Relaxed structures from a DFT study of the reaction N2* → 2 N* on Si-terminated NbSi2(10-12) precovered with 5.9 N per nm²

They can include metastable forms and reference structures, such as a clean host or a free molecule. Learned potentials proposed many of the starting structures, and made any amorphous part.

A slab (N9Nb27Si60), relaxed in rev-vdW-DF2 with the first 45 atoms held:
96
Lattice="14.3393 0 0 -4.658 10.7008 0 0 0 22.5" pbc="T T F"
Si 10.837 1.617 6
Si 6.56 2.243 6.037
Si -0.275 5.184 6
Si 9.787 5.81 6.037
Si 2.952 8.751 6
Si -1.325 9.377 6.037
Si 13.782 0.504 6.487
Si 2.67 4.071 6.487
Si 5.897 7.638 6.487
Nb 8.364 0.541 6.881
Si 4.105 1.081 6.863
Nb 11.592 4.108 6.881
Si 7.332 4.648 6.863
Nb 0.479 7.674 6.881
Si 10.559 8.215 6.863
Nb 0.284 2.986 7.313
Nb 3.511 6.553 7.313
Nb 6.738 10.12 7.313
Nb 1.702 0.082 7.744
Nb 4.929 3.648 7.744
Nb 8.156 7.215 7.744
Si 9.119 3.031 7.763
Si -1.993 6.598 7.763
Si 1.234 10.165 7.763
Si 12.238 1.901 8.138
Si 1.126 5.468 8.138
Si 4.353 9.035 8.138
Si 6.803 2.023 8.588
Si 2.526 2.649 8.626
Si 10.03 5.59 8.588
Si 5.753 6.216 8.626
Si -1.082 9.157 8.588
Si 8.981 9.783 8.626
Si 9.748 0.911 9.076
Si -1.364 4.478 9.076
Si 1.863 8.045 9.076
Nb 4.331 0.947 9.47
Si 0.071 1.487 9.451
Nb 7.558 4.514 9.47
Si 3.298 5.054 9.451
Nb 10.785 8.081 9.47
Si 6.525 8.621 9.451
Nb 10.589 3.393 9.901
Nb -0.523 6.96 9.901
Nb 2.704 10.526 9.901
Nb 12.011 0.478 10.33
Si 5.071 3.45 10.334
Nb 0.887 4.053 10.339
Si 8.345 7.025 10.332
Nb 4.078 7.617 10.286
Si -2.76 10.599 10.303
Si 8.217 2.288 10.735
Si 11.454 5.813 10.69
Si 0.362 9.385 10.66
Si 2.822 2.455 11.153
Si 12.823 3.046 11.241
Si 5.94 6.018 11.162
Si 1.673 6.604 11.191
Si 4.925 10.137 11.209
Si 9.261 9.622 11.291
Si -2.07 8.479 11.5
Si 5.846 1.382 11.604
Si 8.935 4.829 11.679
Nb 0.427 1.424 11.976
Si 10.378 1.901 12.146
Nb 3.442 4.885 12.083
Si -0.73 5.538 12.128
Nb 6.781 8.47 12.062
Si 2.508 9.114 12.13
Nb 6.551 3.833 12.419
Nb 3.383 0.247 12.481
Nb 9.686 7.331 12.674
Si 12.118 0.389 12.94
Nb 8.027 0.818 12.897
Nb 11.145 4.565 12.935
Si 3.872 7.284 12.864
Nb -0.029 8.167 12.935
Si 0.837 3.904 12.984
Si 4.417 2.623 13.253
N 7.958 7.17 13.418
N 1.788 0.679 13.527
Si 8.907 3.215 13.637
Si 6.489 6.277 13.665
N 5.318 7.743 13.746
Si -1.15 2.778 13.833
Si 1.813 6.408 13.761
N 6.826 9.819 13.833
Si -4.176 10.359 13.828
N 13.522 0.941 13.871
N 2.104 4.683 13.85
N 11.074 6.271 13.896
Si 5.135 9.604 13.943
N -0.049 9.909 13.877
Si 5.65 0.591 13.995
Si -2.431 7.771 14.188
N 10.453 8.758 14.252
